Within CCSD(T)//ωB97X-D3(BJ), the gas-phase dissociative ionization e⁻ + HfCpH → HfH + Cp⁺ + 2 e⁻ (remark: not checked against measurements; a ground state's spin is unsure; a structure keeps a stray imaginary mode) is found to have a reaction threshold energy from thermochemistry at 0 K of 12.90 eV.

Within ωB97M-V//ωB97X-D3(BJ), the gas-phase ion-pair formation e⁻ + Hf(CF3)Cl3 → HfCl3⁺ + CF3⁻ + e⁻ (remark: not checked against measurements) is found to have a reaction threshold energy from thermochemistry at 0 K of 9.17 eV.

Within B2GP-PLYP-D3(BJ)//ωB97X-D3(BJ), the gas-phase dissociative ionization e⁻ + CoCl2(PMe3) → CoCl(PMe3) + Cl⁺ + 2 e⁻ (remark: not checked against measurements) is found to have a reaction threshold energy from thermochemistry at 0 K of 16.06 eV.

the gas-phase dissociative electron attachment e⁻ + CH3CHF2 → CHF2CH2 + H⁻ (parent molecule: 1,1-difluoroethane) was studied in PBE0-D3(BJ)//ωB97X-D3(BJ) (remark: not checked against measurements), where its reaction threshold energy from thermochemistry at 0 K equals 3.72 eV.

the dissociative attachment of a free electron to WH2F3 (gas phase, products WHF3⁻ and H) was studied in PBE0-D3(BJ)//ωB97X-D3(BJ) (remark: not checked against measurements; a ground state's spin is unsure), where its reaction threshold energy from thermochemistry at 0 K equals 0.83 eV.

Within PBE0-D3(BJ)//ωB97X-D3(BJ), the fragmentation of gaseous As(CF3)3 into As(CF3)2 and CF3⁻ upon electron capture (remark: not checked against measurements) is found to have a reaction threshold energy from thermochemistry at 0 K of 0.97 eV.

the gas-phase ion-pair formation e⁻ + BMe2(OCH2CF3) → BMe2⁺ + OCH2CF3⁻ + e⁻ was studied in B2GP-PLYP-D3(BJ)//ωB97X-D3(BJ) (remark: not checked against measurements), where its reaction threshold energy from thermochemistry at 0 K equals 9.39 eV.

Within B2GP-PLYP-D3(BJ)//ωB97X-D3(BJ), the gas-phase ion-pair formation e⁻ + GaCl(NEt2) → GaCl⁻ + NEt2⁺ (rearranged) + e⁻ (remark: not checked against measurements) is found to have a reaction threshold energy from thermochemistry at 0 K of 5.82 eV.

the gas-phase dissociative electron attachment e⁻ + MePO3H2 → PO(OH)2⁻ + CH3 (parent molecule: methylphosphonic acid) was studied in CCSD(T)//ωB97X-D3(BJ) (remark: not checked against measurements), where its reaction threshold energy from thermochemistry at 0 K equals 1.57 eV.

Within B2GP-PLYP-D3(BJ)//ωB97X-D3(BJ), the gas-phase ion-pair formation e⁻ + IrCl4 → IrCl3⁺ + Cl⁻ + e⁻ (remark: not checked against measurements; a ground state's spin is unsure) is found to have a reaction threshold energy from thermochemistry at 0 K of 8.01 eV.

the W(NH2) + F⁺ + 2e⁻ channel in the electron ionization of gas-phase WF(NH2) was studied in CCSD(T)//ωB97X-D3(BJ) (remark: not checked against measurements; a ground state's spin is unsure), where its reaction threshold energy from thermochemistry at 0 K equals 23.30 eV.

Within PBE0-D3(BJ)//ωB97X-D3(BJ), the gas-phase dissociative electron attachment e⁻ + MgH(tBu) → Mg(tBu)⁻ + H (remark: not checked against measurements) is found to have a reaction threshold energy from thermochemistry at 0 K of 1.72 eV.